crystal, system, functional, remark, result
"W (110), bare", "reaction Hf(NEtMe)4 → Hf(NEtMe)3* + NEtMe* (Hf(NEtMe)4 = tetrakis(ethylmethylamido)hafnium) at a full inhibitor layer of pyridine (bound by pyridine → C5H4N* + ½ H2; 4.7 per nm²), less one molecule per cell,, 1.48 nm² cell", optB88-vdW//r2SCAN+rVV10, "not checked against measurements; from a constrained structure, not a true saddle", "ΔE‡ relative to the separated reactants 2.74 eV; surface reaction barrier starting from the adsorbed state 3.90 eV; shift of the transition-state energy by the inhibitor, inhibited less uninhibited surface, each at its best site 5.43 eV"
"Mo (110), bare", "reaction MoOCl4 → MoOCl4* (between the inhibitors) at a full inhibitor layer of butanal (bound by butanal → C4H7O* + ½ H2; 5.9 per nm²), less one molecule per cell,, 1.54 nm² cell", rev-vdW-DF2//r2SCAN+rVV10, not checked against measurements; the top may be a constrained point on the way into the layer, ΔE‡ relative to the separated reactants -0.78 eV
"Cu (111), bare", "reaction RuO4 → RuO3* + O* at a full inhibitor layer of HCOOH (bound by HCOOH → CHO2* + ½ H2; 6.7 per nm²), less one molecule per cell,, 1.48 nm² cell", r2SCAN+rVV10, "not checked against measurements; from a constrained structure, not a true saddle; the inhibitors move aside, over an unknown barrier", "ΔE‡ relative to the separated reactants -1.71 eV; surface reaction barrier starting from the adsorbed state 0.80 eV; shift of the transition-state energy by the inhibitor, inhibited less uninhibited surface, each at its best site 1.10 eV"
non-crystalline SiO2 with 4.1 surface OH groups per square nanometer, "reaction [C5H9O2]* + Hf(NMe2)4 → NMe2* + [C5H9O2]Hf(NMe2)3 (Hf(NMe2)4 = tetrakis(dimethylamido)hafnium) at a full inhibitor layer of pivalic acid (bound by tBuCOOH + OH* → C5H9O2* + H2O; 2.8 per nm²), 1.45 nm² cell", ωB97M-V//r2SCAN+rVV10, not checked against measurements; an unconfirmed saddle; one patch of a glass that a learned potential made; the slab has a lower form, ΔE‡ relative to the separated reactants 0.49 eV; surface reaction barrier starting from the adsorbed state 1.33 eV